Computed values

formula	symmetry	method	epitaxial strain on iron (001) at the optimal symmetry-conserving lattice match [%]	smallest commensurate supercell area on Fe(001) with at most 2% strain [Å²]	epitaxial strain on Fe(001) (best simple symmetry-preserving lattice match) [%]	misfit strain for the best simple lattice match to Fe(001) [%]
Mn2La2O3Se2	I4/mmm	r²SCAN	1.4	16	1.4	1.4